Formula, Space group, System, Functional, Remark, Result
MoSi2-type Au₂Al, -, "palladium on the aluminum site (PdAl), 1 of 9 replaced", HSE12s, -, density of states N(E) averaged over approximately E_F ± 0.4 eV 0.222 states/eV per atom
TaNb11, -, "(001) film, about 15 Å thick, with Cr for the outermost Nb", DFT (r2SCAN), doubtful, work function 3.83 eV
PtAg₅, "P-6m2, No. 187", "gold on the silver site (AuAg) (site 2 of 3), 1 of 20 replaced", HSE12s, doubtful, density of states N(E) averaged over approximately E_F ± 0.4 eV 0.289 states/eV per atom
HfNbCSn(11-20), "P-3m1, No. 164", 4.9 Å slab, DFT (r2SCAN), -, density of states N(E) averaged over approximately E_F ± 0.2 eV 0.624 states/eV per atom
Ga₃BNAs₃(010), "Cm, No. 8", 5.5 Å slab, hybrid DFT (HSE06), doubtful: it includes the strain energy of another functional's geometry, surface energy γ 0.41 J/m2
TiRh₂Si, "I4/mmm, No. 139", -, MACE-MPA-0 (machine-learned potential), -, single-crystal elastic constant C44 60.63 GPa; ν (Hill average) 0.363
Cu₅NiSb₂, "I4/mmm, No. 139", -, SG4, -, calculated bandgap energy 0.00 eV
PdIn, "C2/m, No. 12", "mercury on the indium site (HgIn) (next to 5 In and 6 Pd), 1 of 15 replaced", DFT (r2SCAN), -, ΔE_sub 0.76 eV
YScAs, P4/nmm, "(100) surface, 10.2 Å film", MS-PBEl, -, work function 3.28 eV
K₂CaSn₂S₄(100), "C2/m, No. 12", 13.0 Å slab, r2SCAN+D3(BJ), -, surface energy γ 0.38 J/m2
Ti3Si2, P4/mbm, -, DFT (r2SCAN), -, formation energy from the elements -0.80 eV atom⁻¹
OsCl₄, "Cmmm, No. 65", "antimony on the osmium site (SbOs), 1 of 6 replaced", r2SCAN+D3(BJ), -, ΔE_sub -1.01 eV